Computed values

amorphous phase of In-Ga-Zn-O with 3:1:2 cation stoichiometry, Zn atom (bonded to 4 O at 1.87 to 2.05 Å), defect-free, melt-quenched sample 5 / LAK on r²SCAN geometries (remark: such values missed their lab check; a learned potential made the glass) / ⁶⁷Zn quadrupole coupling constant (C_Q) -27.8 MHz
zinc blende GeSi, point defect N_Ge, ordered approximant, uncharged defect, nitrogen relaxed out of the substitutional site, unpaired electrons: 1 / PBEsol (partly with r²SCAN force constants) + T-matrix and Boltzmann transport (remark: the same calculation in r2SCAN missed its lab check; leaves out scattering by the defect's spin or reorientation; from a small supercell, whose images affect the defect strongly; the real, disordered material conducts heat much less well) / defect concentration for a 10% reduction in lattice thermal conductivity at 300 K 3.2e+18 cm^-3 / defect concentration for a 50% reduction in lattice thermal conductivity at 300 K 4.3e+19 cm^-3
underdense amorphous InGaZnO4 of density 4.75 g/cm³, Zn atom (bonded to 4 O; 2.41 Å from the defect) at interstitial H (charge -1; as a hydroxyl; nearest metals Ga at 2.3 Å, Zn at 2.4 Å, In at 2.6 Å, Zn at 2.9 Å and In at 3.0 Å) / HSE06 on r²SCAN geometries (remark: such values missed their lab check; a learned potential made the glass; metals trap two of the electrons, and in HSE06 such forms are almost never as stable as charge +1) / ⁶⁷Zn quadrupole coupling constant (C_Q) -24.6 MHz
the reaction Al(CH3)3Cl* → Al(CH3)2Cl* + CH3* on Ru(0001) / r²SCAN+rVV10//rev-vdW-DF2 (remark: the same calculation in rev-vdW-DF2 missed its lab check; a bond is so stretched that an adsorbate may be little more than its pieces; the path may not begin at the reactant's pose; only an estimate, as no saddle converged; further bonds break past the saddle) / energy barrier for the surface reaction from the adsorbed initial state 1.43 eV
an interstitial H2 molecule in amorphous Ga-Zn oxide (Ga:Zn = 2:1) / HSE06 (relaxed in HSE06) (remark: a learned potential made the glass; not checked against measurements) / standard deviation across sites next to voids of the minimum single-jump diffusion barrier of H2 (q = 0) 0.46 eV / standard deviation over void-adjacent sites of the lowest single-step barrier for H2 dissociation into a metal-bound H and a hydroxyl in charge state 0 0.22 eV
Ir(111), with a quarter layer of O in fcc hollows (2×2), Cl atom (bonded to Hf, and to Ir of the surface; one of 2 alike) of intact adsorbed HfCl4, coverage 0.98 per nm² / r²SCAN ΔSCF on r²SCAN+rVV10 geometries (remark: its lab check passed, but had no case like this) / BE(Cl 2p3/2) relative to the Fermi edge with single-line experimental calibration 198.28 eV
amorphous Al2O3 with 7.2×10¹⁴ OH/cm², WCl5 adsorbed on a full inhibitor layer of acetic acid (bound by AcOH + OH* → C2H3O2* + H2O; 5.4 per nm²), less one molecule per cell,, slab cell with a surface area of 1.11 nm² / rev-vdW-DF2//r²SCAN+rVV10 (remark: not checked against measurements; one patch of a glass that a learned potential made; the reference layer relaxed to a lower form; the slab has a lower form) / molecular E_ads, negative for exothermic adsorption -1.42 eV
V_Ge near the SiO2/Si0.75Ge0.25(001) interface with Si0.75Ge0.25 coherently strained to Si, depth in Si0.75Ge0.25 = 0.5 Å relative to interface 1, first-shell neighbours 1×Ge, 3×Si / hybrid DFT (HSE06) (remark: one site in one model) / net magnetic moment (spin only) in charge state -1 1 Bohr magnetons / minimum Si–Si distance across the vacancy (q = -1) 2.50 Å / Hirshfeld spin population of the most spin-polarized atom, Si, charge state -1 0.23 Bohr magnetons